Calculated properties

| Formula | Space group | Functional | Result | lab value |
|---|---|---|---|---|
| Sc₅ZrCu₄ | P4mm, #99 | r²SCAN | crystallographic density Dx 5.13 g/cm3; decomposition energy ΔEd (compound minus competing phases) 41 meV/atom; E_coh per atom 4.32 eV per atom; D(EF) 0.70 per eV per atom | - |
| Mo31SiS64 | P-6m2 | r2SCAN+rVV10 | crystallographic density Dx 4.84 g/cm3; decomposition energy ΔEd (compound minus competing phases) 37 meV/atom; E_coh per atom 4.99 eV per atom | - |
| LaSeS | P21/c | r2SCAN+rVV10 | crystallographic density Dx 5.70 g/cm3; decomposition energy ΔEd (compound minus competing phases) -17 meV/atom; E_coh per atom 5.47 eV per atom; D(EF) 0.02 per eV per atom | - |
| ilmenite-type CdGeO₃ | - | r2SCAN+rVV10 | crystallographic density Dx 6.90 g/cm3; decomposition energy ΔEd (compound minus competing phases) 1 meV/atom; E_coh per atom 4.49 eV per atom | CdGeO3 (diopside type, C2/c): density = 5.7 g/cm³ (direct density measurement) |
| Sr₂CuInO₃S | P4/nmm, #129 | r²SCAN | crystallographic density Dx 5.55 g/cm3; decomposition energy ΔEd (compound minus competing phases) 68 meV/atom; E_coh per atom 4.72 eV per atom | - |
| GaSiSe | R-3m | r2SCAN+rVV10 | crystallographic density Dx 4.22 g/cm3; decomposition energy ΔEd (compound minus competing phases) 4 meV/atom; E_coh per atom 3.96 eV per atom | - |
| Fe₂TiAl | Fm3̄m, #225 | r²SCAN | crystallographic density Dx 6.39 g/cm3; decomposition energy ΔEd (compound minus competing phases) 45 meV/atom; D(EF) 0.78 per eV per atom | - |
| Rb2NiO2 | I4/mmm | r²SCAN | crystallographic density Dx 3.85 g/cm3; decomposition energy ΔEd (compound minus competing phases) -38 meV/atom; E_coh per atom 3.67 eV per atom | - |
| CaLa₃Pt₂ | Pmc2₁, #26 | r²SCAN | crystallographic density Dx 8.20 g/cm3; decomposition energy ΔEd (compound minus competing phases) 27 meV/atom; E_coh per atom 5.08 eV per atom; D(EF) 0.87 per eV per atom | - |
| SrLa₇Y₂₄O₄₈ | P1̄, #2 | HSE06 | crystallographic density Dx 5.25 g/cm3; decomposition energy ΔEd (compound minus competing phases) 46 meV/atom | - |
| ScRuSi | Pnma | r²SCAN | crystallographic density Dx 6.04 g/cm3; decomposition energy ΔEd (compound minus competing phases) 32 meV/atom; E_coh per atom 5.93 eV per atom; D(EF) 0.81 per eV per atom | - |
| HgIn4As4Se | R3m | r²SCAN | crystallographic density Dx 6.01 g/cm3; decomposition energy ΔEd (compound minus competing phases) 5 meV/atom; E_coh per atom 2.77 eV per atom | - |
| CsCo₃O₆ | Cmcm, #63 | r²SCAN | crystallographic density Dx 4.71 g/cm3; decomposition energy ΔEd (compound minus competing phases) -16 meV/atom; E_coh per atom 4.57 eV per atom | - |
| Ti₄C₂O | C2/m, #12 | r²SCAN | crystallographic density Dx 4.85 g/cm3; decomposition energy ΔEd (compound minus competing phases) 87 meV/atom; E_coh per atom 6.66 eV per atom; D(EF) 0.41 per eV per atom | - |
| CaNi₃P₂ | C2/m, #12 | r²SCAN | crystallographic density Dx 5.75 g/cm3; decomposition energy ΔEd (compound minus competing phases) 10 meV/atom; E_coh per atom 4.63 eV per atom; D(EF) 0.54 per eV per atom | - |
| Ag₁₆AuSn₇Se₁₆S₈ | Pm, #6 | r2SCAN+rVV10 | crystallographic density Dx 5.82 g/cm3; decomposition energy ΔEd (compound minus competing phases) 67 meV/atom; E_coh per atom 3.27 eV per atom; D(EF) 0.17 per eV per atom | - |
| Sc₃₁WAg₃₂ | Im3̄m, #229 | r²SCAN | crystallographic density Dx 6.60 g/cm3; decomposition energy ΔEd (compound minus competing phases) 42 meV/atom; E_coh per atom 3.73 eV per atom; D(EF) 0.71 per eV per atom | - |
| Y3AsS2 | Immm | r²SCAN | crystallographic density Dx 5.03 g/cm3; decomposition energy ΔEd (compound minus competing phases) -1 meV/atom; E_coh per atom 5.66 eV per atom; D(EF) 0.38 per eV per atom | - |
| Pb15Tm8GeSb8O48 | P1 | r2SCANh | crystallographic density Dx 9.28 g/cm3; decomposition energy ΔEd (compound minus competing phases) 46 meV/atom | - |
| Lu2Ni2Ga | Immm | PBEsol | crystallographic density Dx 10.56 g/cm3; D(EF) 0.55 per eV per atom | - |
| Sn₂Sb₂Te₄S | P3̄m1, #164 | r2SCAN+rVV10 | crystallographic density Dx 6.17 g/cm3; decomposition energy ΔEd (compound minus competing phases) 29 meV/atom; E_coh per atom 3.07 eV per atom | - |
| K₃Nb(O₂)₄ | I4̄2m, #121 | r2SCAN+rVV10 | crystallographic density Dx 3.21 g/cm3; decomposition energy ΔEd (compound minus competing phases) 101 meV/atom; E_coh per atom 4.28 eV per atom | - |
| Sc2SbSe | Pnma | r²SCAN | crystallographic density Dx 5.16 g/cm3; decomposition energy ΔEd (compound minus competing phases) -15 meV/atom; E_coh per atom 4.78 eV per atom; D(EF) 0.43 per eV per atom | - |
| KTa2Te4 | C2/m | r²SCAN | crystallographic density Dx 7.14 g/cm3; decomposition energy ΔEd (compound minus competing phases) 12 meV/atom; E_coh per atom 4.31 eV per atom; D(EF) 0.51 per eV per atom | - |